Simulation summary

* RuMgB [No. 70]: DFT (r2SCAN) difference in adsorption energy (Cl minus OH) at the r2SCAN level -0.166 eV